Computed values

m-ZrO2, beryllium dopant on a zirconium site (Be_Zr), N↑ − N↓ equivalent to 1 μB at q = -1 and 0 μB at q = -2 by DD-r²SCAN (remark: it has rearranged away from the named sites; one charge is never the lowest (negative U); from an extrapolated curve; such barriers missed their lab check, and real ones can be far lower) -> Eb (Marcus), electron capture, q = -1 1.98 eV
diamond cubic Si, complex of a substitutional germanium atom and interstitial nitrogen (Ge_Si–N_i), spin state with total moment 1 μB for defect charge 0 and 0 μB for defect charge -1, metastable form of the defect at charge 0 by HSE06 (remark: such barriers missed their lab check, and real ones can be far lower) -> Eb (Marcus), electron capture, q = 0 0.70 eV
rutile (TiO2), mercury dopant on a titanium site (Hg_Ti), N↑ − N↓ equivalent to 1 μB at q = +1 and 0 μB at q = 0 by r2SCAN (remark: one charge is never the lowest (negative U); depends on the cell's size; the host also self-traps holes; from an extrapolated curve; such barriers missed their lab check, and real ones can be far lower) -> Marcus barrier for hole capture in charge state 0 0.05 eV
HfZrO4 (Pc), vacancy of O next to a vacancy of Zr, on the O site with 2 Hf + 1 Zr neighbours at a mean 2.11 Å, net spin 1 μB at charge +1 and 0 μB at charge 0, in a metastable form at charge 0 by DD-r²SCAN (remark: the host also self-traps holes; such barriers missed their lab check, and real ones can be far lower) -> Marcus barrier for hole capture in charge state 0 0.01 eV
3C-SiC, silver dopant on a silicon site (Ag_Si), N↑ − N↓ equivalent to 3 μB at q = 0 and 2 μB at q = -1 by DD-r²SCAN (remark: the spin is unsure; such barriers missed their lab check, and real ones can be far lower) -> Eb (Marcus), electron capture, q = 0 0.30 eV, Marcus barrier for hole capture in charge state -1 2.23 eV
low quartz (SiO2), complex of a zirconium dopant on a silicon site and a silicon vacancy (Zr_Si–V_Si), spin state with total moment 0 μB for defect charge -2 and 1 μB for defect charge -3, metastable form of the defect at charge -2 by DD-r²SCAN (remark: it has rearranged away from the named sites; the same atoms are lower as another defect; a lower electronic state was found; one charge is never the lowest (negative U); an unsure charge correction; other motions may carry the capture; one vibration describes it poorly; such barriers missed their lab check, and real ones can be far lower) -> Marcus barrier for hole capture in charge state -3 0.14 eV
monoclinic Ga2O3, complex of a nitrogen dopant on an oxygen site and an oxygen vacancy (N_O–V_O), O sites: CN = 4 to Ga, d_avg = 2.01 Å, and CN = 3 to Ga, d_avg = 1.87 Å, M = 1 μB (q = 0), 0 μB (q = -1), metastable at q = 0 by HISS (remark: one charge is never the lowest (negative U); the host also self-traps holes; such barriers missed their lab check, and real ones can be far lower) -> Marcus barrier for hole capture in charge state -1 0.38 eV
ZB GaAs, gold dopant on a gallium site (Au_Ga), N↑ − N↓ equivalent to 2 μB at q = 0 and 1 μB at q = -1 by HISS (remark: the spin is unsure; such barriers missed their lab check, and real ones can be far lower) -> Eb (Marcus), electron capture, q = 0 2.19 eV, Marcus barrier for hole capture in charge state -1 0.23 eV